Calculated properties

| Compound | Symmetry | Case | expt. | Functional | Remark | Result |
|---|---|---|---|---|---|---|
| WCaSe4 | P2/c, No. 13 | - | - | PET-MAD-S 1.6 (machine-learned potential) | - | shear modulus (VRH average) 20.28 GPa; Hill Young's modulus E_H 53.17 GPa; ν_VRH 0.311; longitudinal wave velocity of the polycrystalline aggregate 3.532 km s⁻¹; transverse elastic wave velocity in the polycrystal 1.850 km s⁻¹; Debye temperature Θ_D from the average sound velocity 210.1 K |
| SnIn2Pd4Ca | R-3m, No. 166 | - | - | PET-OMat-S (machine-learned potential) | - | shear modulus (VRH average) 22.47 GPa; Hill Young's modulus E_H 62.17 GPa; elastic stiffness constant C11 134.9 GPa; elastic stiffness constant C12 74.00 GPa; elastic stiffness constant C13 65.29 GPa; elastic stiffness constant C33 121.0 GPa |
| Mg2Cr4CAs | P-3m1, No. 164 | - | - | PET-OMat-S (machine-learned potential) | - | shear modulus (VRH average) 55.05 GPa; Hill Young's modulus E_H 125.1 GPa; elastic stiffness constant C11 117.5 GPa; elastic stiffness constant C12 -14.48 GPa; elastic stiffness constant C13 47.92 GPa; elastic stiffness constant C33 171.2 GPa |
| Ge2ZrSnO6 | Pm | - | - | MACE-MPA-0 (machine-learned potential) | - | shear modulus (VRH average) 36.89 GPa; Hill Young's modulus E_H 98.41 GPa; ν_VRH 0.334; longitudinal wave velocity of the polycrystalline aggregate 5.388 km s⁻¹; transverse elastic wave velocity in the polycrystal 2.691 km s⁻¹; Debye temperature Θ_D from the average sound velocity 366.9 K |
| Pt5Cu | P-62m | - | - | SevenNet-l3i5 (machine-learned potential) | - | shear modulus (VRH average) 49.58 GPa; Hill Young's modulus E_H 137.7 GPa; elastic stiffness constant C11 291.7 GPa; elastic stiffness constant C12 188.3 GPa; elastic stiffness constant C13 147.2 GPa; elastic stiffness constant C33 303.9 GPa |
| Co4Pd5 | I4/mmm | - | - | SevenNet-0 (machine-learned potential) | - | shear modulus (VRH average) 54.54 GPa; Hill Young's modulus E_H 146.5 GPa; elastic stiffness constant C11 235.8 GPa; elastic stiffness constant C12 86.97 GPa; elastic stiffness constant C13 138.5 GPa; elastic stiffness constant C33 198.2 GPa |
| silver gallium disulfide | P-4m2, No. 115 | at the lattice parameters of AgGaSe2 | unstrained AgGaS2 (I-42d): shear modulus = 19 GPa, Young's modulus = 52 GPa | PET-OMat-S (machine-learned potential) | - | shear modulus (VRH average) 19.13 GPa; Hill Young's modulus E_H 45.99 GPa; elastic stiffness constant C11 59.18 GPa; elastic stiffness constant C12 2.75 GPa; elastic stiffness constant C13 15.08 GPa; elastic stiffness constant C33 47.52 GPa |
| Na2Zn7Al | P-4m2 | - | - | SevenNet-0 (machine-learned potential) | - | shear modulus (VRH average) 7.32 GPa; Hill Young's modulus E_H 20.75 GPa; elastic stiffness constant C11 41.43 GPa; elastic stiffness constant C12 40.45 GPa; elastic stiffness constant C13 39.34 GPa; elastic stiffness constant C33 70.36 GPa |
| Al8Ga4PtCoLa2 | I4/mmm, No. 139 | - | - | PET-OMat-S (machine-learned potential) | - | shear modulus (VRH average) 49.38 GPa; Hill Young's modulus E_H 123.8 GPa; elastic stiffness constant C11 146.3 GPa; elastic stiffness constant C12 51.54 GPa; elastic stiffness constant C13 57.86 GPa; elastic stiffness constant C33 127.5 GPa |
| Ga2Rh2U | Fmmm, No. 69 | - | - | DFT (r2SCAN) | doubtful | shear modulus (VRH average) 48.93 GPa; Hill Young's modulus E_H 130.4 GPa; highest phonon frequency at q = 0 for the cell used in the calculation 271.0 1/cm; ν_VRH 0.332; longitudinal wave velocity of the polycrystalline aggregate 4.231 km s⁻¹; transverse elastic wave velocity in the polycrystal 2.122 km s⁻¹ |
| BeCdHgSe3 | P3m1 | - | - | MACE-MPA-0 (machine-learned potential) | - | shear modulus (VRH average) 15.17 GPa; Hill Young's modulus E_H 41.34 GPa; elastic stiffness constant C11 67.70 GPa; elastic stiffness constant C12 40.68 GPa; elastic stiffness constant C13 34.34 GPa; elastic stiffness constant C33 102.7 GPa |
| Co2ZrGe3 | I4/mmm, No. 139 | - | - | PET-OMat-S (machine-learned potential) | - | shear modulus (VRH average) 63.89 GPa; Hill Young's modulus E_H 165.3 GPa; elastic stiffness constant C11 202.2 GPa; elastic stiffness constant C12 78.09 GPa; elastic stiffness constant C13 99.21 GPa; elastic stiffness constant C33 255.8 GPa |